AuNiSn$_{4}$ (space group #123) | HISS | mean atomic volume: 22.3 Å³ per atom
AgGeInS₄ (space group No. 82) | PET-OMat-S (machine-learned potential) | mean atomic volume: 25.6 Å³ per atom
Ag$_{2}$Al$_{4}$CuIr (space group #156), -1.6% uniaxial strain along [11-20] | r²SCAN | mean atomic volume: 15.6 Å³ per atom
Al$_{5}$As$_{4}$Sb (space group #160) | GFN1-xTB (tight binding) | mean atomic volume: 22.4 Å³ per atom
CaYZn$_{2}$ (space group #225) | HSE12s+SOC | mean atomic volume: 24.2 Å³ per atom
HgS$_{2}$SeZn$_{2}$ (space group #44) | GGA-PBEsol | mean atomic volume: 22.1 Å³ per atom
AsCdRb (space group #129) | LAK | mean atomic volume: 30.7 Å³ per atom
Ag$_{2}$Al$_{7}$ (space group #162) | PET-OMat-S (machine-learned potential) | mean atomic volume: 16.7 Å³ per atom
Cd$_{2}$K$_{2}$S$_{4}$Sr (space group #12) | SG4 | mean atomic volume: 26.9 Å³ per atom
V$_{3}$Zn (space group #65) | LDA | mean atomic volume: 12.6 Å³ per atom
AsBaHMg (space group #156) | GGA-PBEsol | mean atomic volume: 21.5 Å³ per atom
Ag$_{2}$Se$_{3}$Si (space group #14), -3.6% uniaxial strain along [010] | GGA-PBEsol | mean atomic volume: 23.0 Å³ per atom